Task: estimate the RPBE with the computational hydrogen electrode result for the Ir(111) surface.
Answer: oxygen reduction overpotential 0.837 V

Q: What does RPBE with the computational hydrogen electrode give for Au/Ir(111) at +1% strain?
A: The oxygen reduction overpotential is 0.830 V.

Q: What does RPBE with the computational hydrogen electrode give for Rh(111) at +2% strain?
A: The oxygen reduction overpotential is 1.17 V and the hydrogen overvoltage is 0.27 V.

Task: estimate the RPBE with the computational hydrogen electrode result for the Au overlayer on Pt(111).
Answer: oxygen reduction overpotential 0.834 V

Task: estimate the RPBE with the computational hydrogen electrode result for the Pt-terminated Pt/Pd bilayer on Ir(111) at an imposed strain ε = −1.5%.
Answer: oxygen reduction overpotential 0.405 V

Q: What does RPBE with the computational hydrogen electrode give for the Cu$_{3}$Ni/Ni(111) surface?
A: The oxygen reduction overpotential is 1.21 V and the hydrogen overvoltage is 0.13 V.

Task: estimate the RPBE with the computational hydrogen electrode result for the Pt overlayer on Ru(0001).
Answer: oxygen reduction overpotential 0.403 V and hydrogen overvoltage 0.06 V